{"formula": "cristobalite-like GeSe2", "sg": "No. 122", "case": "Si_Se", "xc": "r²SCAN+rVV10", "local moment on the Si atom (charge -1, in its PAW sphere) [μB]": 0.02}